Computed values

cubic gallium arsenide, gallium–nitrogen defect pair (Ga_As–N_As), charge -1, spin 1/2, about C1 symmetry, nucleus: As with 4 Ga at 2.44 to 2.59 Å, 3.81 Å from the atom with the most spin; r2SCAN on HSE06 geometries (remark: the isotropic part lacks core polarization; in a test radical the isotropic part was over 25% off the all-electron value); isotropic part of the ⁷⁵As hyperfine interaction 69.5 MHz; axial component T of the As-75 hyperfine tensor (A∥ = a_iso + 2T) 15.5 MHz